1. CH$_{3}$C(CH)OH* dissociation to CH$_{3}$C(CH)O* + H* at the (211) surface of iridium: RPBE//rev-vdW-DF2 (remark: the barrier may be too low, as DFT didn't follow the whole path) activation energy from the adsorbed reactant 0.49 eV
2. the reaction Al(C2H5)(EtCp)* → Al(EtCp)* + C2H5* on Al-terminated RuAl(100): optB88-vdW//rev-vdW-DF2 (remark: the same calculation in rev-vdW-DF2 missed its lab check) activation energy from the adsorbed reactant 0.60 eV
3. the reaction Al(CH3CH(CH2)CH3)2(CH3)* → Al(CH3CH(CH2)CH3)(CH3)* + CH3CH(CH2)CH3* on Al-terminated γ-TiAl(110): rev-vdW-DF2 (remark: this method missed its lab check) activation energy from the adsorbed reactant 0.13 eV, apparent activation energy relative to the gas-phase reactant -1.08 eV
4. CHCHCCCH* → CHCHC* + CHC* on Co/Si-terminated CoSi(100): optB88-vdW//rev-vdW-DF2 (remark: the same calculation in rev-vdW-DF2 missed its lab check) activation energy from the adsorbed reactant 1.11 eV
5. AlHCl2* → AlCl2* + H* on Ru(0001): RPBE//rev-vdW-DF2 activation energy from the adsorbed reactant 0.08 eV, apparent activation energy relative to the gas-phase reactant -1.95 eV
6. elementary step Ta(NH$_{2}$)I$_{2}$* → Ta(NH)I$_{2}$* + H* on the N-terminated (10$\bar{1}$1) surface of ε-phase TaN: r2SCAN+rVV10//rev-vdW-DF2 (remark: the same calculation in rev-vdW-DF2 missed its lab check) activation energy from the adsorbed reactant 0.65 eV
7. cyclo[C(CH$_{2}$CH$_{3}$)CH$_{2}$CH$_{2}$CH$_{2}$CH$_{2}$]_ads → cyclo[C(CH$_{2}$CH$_{3}$)CH$_{2}$CH$_{2}$CH$_{2}$CH]_ads + H_ads at the nickel (111) surface: rev-vdW-DF2 (remark: this method missed its lab check) activation energy from the adsorbed reactant 0.29 eV
8. the reaction BBr* → B* + Br* on Mo(110): r2SCAN+rVV10//rev-vdW-DF2 (remark: the same calculation in rev-vdW-DF2 missed its lab check) activation energy from the adsorbed reactant 0.04 eV
9. the reaction Al(hfac)(CH3)* → Al(CH3)* + hfac* on Rh(211), hfac: hexafluoroacetylacetonate: r2SCAN+rVV10//rev-vdW-DF2 (remark: the same calculation in rev-vdW-DF2 missed its lab check; the slab's lower magnetic state isn't used) activation energy from the adsorbed reactant 1.44 eV
10. CH$_{2}$CCCHCHCHCC* → CH$_{2}$CCCHCHCH* + C2* on Al/Ir-terminated IrAl(110): optB88-vdW//rev-vdW-DF2 (remark: the same calculation in rev-vdW-DF2 missed its lab check) activation energy from the adsorbed reactant 1.25 eV
11. the reaction CNH* → CN* + H* on Ni/Si-terminated NiSi(010) (axes b < a < c): RPBE//rev-vdW-DF2 activation energy from the adsorbed reactant 0.95 eV
12. the reaction Al(Me-amd)* → Al* + Me-amd* on Al-terminated θ-CuAl2(001), Me-amd: N,N'-dimethylacetamidinate: r2SCAN+rVV10//rev-vdW-DF2 (remark: the same calculation in rev-vdW-DF2 missed its lab check) activation energy from the adsorbed reactant 0.46 eV